According to HISS, H_i point defect near the interface of a-La$_2$O$_3$ on a-SiO$_2$ (interface 1, depth 2.8 Å into a-La$_2$O$_3$, CN(La) = 1 and CN(O) = 1 for charge +1, CN(La) = 4 for charge -1) (remark: one site in one model; a metastable level in HSE06; the H stays a proton, with its electrons on the stack's own atoms; the same calculation in HSE06 missed its lab check) has a (+1/0) charge transition level above the VBM of amorphous La$_2$O$_3$ of 4.66 eV.